{"formula": "SrMn₄As₂Te₂", "sg": "I4/mmm", "xc": "r2SCAN+rVV10", "formation energy [eV/atom]": -0.75}
{"formula": "Ca7Zn2N10", "sg": "I4/mmm", "xc": "DFT-r2SCAN", "formation energy [eV/atom]": -0.72}
{"formula": "ordered Sn₀.₂Ge₀.₈Te", "sg": "R3m", "xc": "DFT-PBEsol", "formation energy [eV/atom]": -0.13}
{"formula": "PtGeI₄Br₂", "sg": "P1", "xc": "rev-vdW-DF2", "formation energy [eV/atom]": -0.27}
{"formula": "BiHgO₂I", "sg": "P4mm", "xc": "r2SCAN+rVV10", "formation energy [eV/atom]": -0.81}
{"formula": "Rb₂CuInI₆", "sg": "P2₁/c", "xc": "r2SCAN+rVV10", "formation energy [eV/atom]": -0.94}
{"formula": "Sc7AlC6", "sg": "R3", "xc": "r2SCAN+rVV10", "formation energy [eV/atom]": -0.59}
{"formula": "YCoC₂H", "sg": "Amm2", "xc": "DFT-PBE", "formation energy [eV/atom]": -0.33}
{"formula": "WCoB", "sg": "Pnma", "xc": "r2SCAN+rVV10", "formation energy [eV/atom]": -0.39}
{"formula": "CsNi₂As₂", "sg": "I4/mmm", "xc": "DFT-r2SCAN", "formation energy [eV/atom]": -0.45}
{"formula": "Li₂RuO₄", "sg": "Pc", "xc": "DFT-r2SCAN", "formation energy [eV/atom]": -1.47}
{"formula": "KH3PO4Cl", "sg": "P3", "xc": "r2SCAN+rVV10", "formation energy [eV/atom]": -1.75}
{"formula": "BaF₂", "sg": "P-6", "measured": "BaF2 (Fm-3m): formation enthalpy = -286.9 kcal/mol (single crystal, 298 K)", "xc": "DFT-HSE06", "formation energy [eV/atom]": -3.97}
{"formula": "NaPdF₄", "sg": "P2₁/c", "xc": "DFT-r2SCAN", "formation energy [eV/atom]": -2.03}
{"formula": "Y₆PdI₁₀", "sg": "P-1", "xc": "r2SCAN+rVV10", "formation energy [eV/atom]": -1.43}
{"formula": "Th₂TaReN₆", "sg": "P2₁/c", "xc": "DFT-r2SCAN", "formation energy [eV/atom]": -1.36}